DFT results

VBaBr$_6$ [R-3, No. 148] by PBEsol => calculated bandgap 0.00 eV
LuNiC2 [P4/nmm] by HSE06 => calculated bandgap 0.00 eV
tin monosulfide [P2$_1$/m, No. 11], under biaxial strain of +1.5% in the (010) plane by r2SCAN => calculated bandgap 0.62 eV [expt.: unstrained SnS (orthorhombic, Pnma): band gap 1.08 eV]
K2PbBr6 [I4/m] by LAK => calculated bandgap 0.88 eV
CaPS$_3$ [R-3, No. 148] by r2SCAN+D3(BJ) => calculated bandgap 3.11 eV
WNb$_{12}$O$_{33}$ [C2, No. 5] by r2SCAN+SOC => calculated bandgap 2.55 eV
Cd$_2$Au$_3$AsO$_6$ [C2/m, No. 12] by HSE12s => calculated bandgap 0.95 eV
ZnAl2SiN4 [I-42m], on the lattice of ZnAl2GeN4 by PBEsol => calculated bandgap 3.21 eV
Li2Ge2Se3 [C2/m] by MS2 => calculated bandgap 0.85 eV
Hg$_5$Zn$_3$Se$_4$Te$_4$ [Cm, No. 8] by HSE06 => calculated bandgap 0.18 eV
HfZr2S6 [P-31m] by GW (G₀W₀@r2SCAN) => calculated bandgap 1.90 eV
InAlHgSe$_2$Te$_2$ [C2, No. 5] by PBE0 => calculated bandgap 2.23 eV
Ag$_2$GeSiTe$_4$ [C2, No. 5] by HSEsol (remark: doubtful: a label or description may not fit the structure that was computed) => calculated bandgap 0.68 eV
Li2SiTeO6 [R3] by LDA => calculated bandgap 3.83 eV
KSbI$_4$ [C2/m, No. 12] by evGW0@r2SCAN => calculated bandgap 2.85 eV
La2PtAs2 [P63/mmc], +1.5% biaxial strain in the (0001) plane by HSE06 => calculated bandgap 0.00 eV
C$_6$H$_2$Br$_2$N$_2$O [P2$_1$2$_1$2$_1$, No. 19] by GW (G₀W₀@PBEsol) => calculated bandgap 4.07 eV
NbSi$_2$O$_6$ [P-31m, No. 162], with the lattice vectors of NbGe$_2$O$_6$ by mBEEF => calculated bandgap 0.00 eV
ScLi$_3$As$_2$ [P-3m1, No. 164] by WC => calculated bandgap 0.00 eV
MoBaAsO$_6$ [P-31c, No. 163] by HSE06 => calculated bandgap 1.67 eV
Ni$_2$La$_3$S$_6$ [I4/mmm, No. 139] by r2SCAN => calculated bandgap 0.00 eV
ScIn2YN4 [Pmm2], on the lattice of ScGa2YN4 by MS2 => calculated bandgap 1.22 eV
Al$_3$Mo$_4$ [Fmmm, No. 69] by HISS => calculated bandgap 0.00 eV
Ti$_4$GeSe$_{10}$ [P-3m1, No. 164] by GFN1-xTB (tight binding) => calculated bandgap 0.00 eV
CuGeSbSe [R3m], on the lattice of CuGeAsSe by r2SCAN => calculated bandgap 0.00 eV
Au3AgIn3Sb2 [I-4m2], -3% biaxial strain in the (110) plane, other dimensions held by HSE06 => calculated bandgap 0.00 eV
Co$_2$TiTa [P4/mmm, No. 123], [001] axis strained uniaxially by -3% by HLE17 => calculated bandgap 0.00 eV
I$_2$Br [C2, No. 5], [100] axis strained uniaxially by -0.5% by GW (G₀W₀@HSE06) (remark: doubtful: the step to a band edge, which was taken from another method's bands, may not hold here) => calculated bandgap 2.89 eV
Ga$_2$CdZnCu$_2$S$_6$ [P1, No. 1], under biaxial strain of -1.2% in the (001) plane by DD-RSH-CAM => calculated bandgap 2.26 eV
CaCoPd2Ga4 [R-3m] by r2SCAN => calculated bandgap 0.00 eV
Hg$_2$Mg$_2$Sr [I4/mmm, No. 139], (100)-plane biaxial strain: +2.4%, cell clamped out of plane by HSE06 => calculated bandgap 0.00 eV
RuVTi$_2$N$_4$ [P-6m2, No. 187], with the lattice vectors of Ti$_2$ZrRuN$_4$ by r2SCAN+D3(BJ)-ATM => calculated bandgap 0.00 eV